Computed values

Compound & System & Method & Result \\
\hline
initially bare NbN(100), after replacing 1.3 N per nm² by 3 F each & 0.78 nm² cell & r2SCAN+rVV10 & average Bader charge on added F atoms coordinated to 1 Nb -0.67 e; average F-Nb distance for added F with 1 bonded Nb neighbors 1.900 Å \\
cation-anion co-doped ZrO₂ (La on 3.12% of metal sites, Cl on 1.56% of anion sites) in the antipolar orthorhombic Pbca phase & stress-free, one quasi-random Zr31LaO63Cl cell & r2SCAN+rVV10 & ECN(Cl) 3.2; mean bond distance of Cl to its bonded neighbours 2.516 Å \\